- CdSb2 [P41212, no. 92]: r²SCAN+rVV10 K0 40 GPa
- Cu2ZnAl [P-3m1]: PBEsol K0 126 GPa
- Li2MgGa [F-43m]: PBEsol G 25 GPa, Young's modulus E 60 GPa
- CoHoSi [Pnma, no. 62]: r²SCAN Fermi velocity 2.12 10⁵ m/s
- Y2Fe15Ga2 [R-3m]: r²SCAN cell volume per atom 14.0 Å³ per atom
- PdPtS2 [Pmna, no. 53], temperature: 300: r²SCAN max. principal κL (300 K, BTE, r2SCAN) 43.05 W/mK, isotopically pure average lattice thermal conductivity at 300 K (r2SCAN, BTE) 43.59 W/mK, 4ph scattering rate Γ_4ph normalised by the total rate for heat-carrying modes at 300 K (BTE with r2SCAN force constants) 13.0 %, cutoff MFP giving half of the total lattice thermal conductivity at 300 K by the BTE with the r2SCAN meta-GGA 158.4 nm, κL along a at 300 K (BTE, r2SCAN) 39.59 W/mK, b-axis lattice thermal conductivity at 300 K from the Boltzmann transport equation with r2SCAN 40.07 W/mK
- SbSe [Pbcm, no. 57]: r²SCAN+rVV10 density 5.79 g/cc, atomisation energy per atom 2.96 eV/atom
- Na3Cu7O5 [P-62c]: r²SCAN+U cell volume per atom 14.0 Å³ per atom
- (001) Si2V surface [Ccce, no. 68]: r²SCAN workfunction 4.15 eV; vs measured: Si2V (P6222): work function 3.2 eV (298 K)
- BeSi2Y [Cmcm, no. 63]: r²SCAN+rVV10 formation enthalpy -0.47 eV/atom
- B2CaO6Zr [R-3, no. 148]: Boltzmann equation in r²SCAN fraction of the phonon thermal conductivity carried by interband tunneling at 300 K (r2SCAN BTE) 4.30 %, κL,max/κL,min at 300 K (r2SCAN, BTE) 1.56, lowest directional κL at 300 K (r2SCAN, phonon BTE) 5.09 W/mK, average relative linewidth ⟨Γ/ω⟩ at 300 K from the r2SCAN phonon Boltzmann equation 1.67 %, mean κ_lat at T = 300 K obtained by solving the phonon Boltzmann equation with r2SCAN force constants 6.98 W/mK
- Ga2InRu [P21/c, no. 14]: HSE06 theoretical min. direct gap 1.20 eV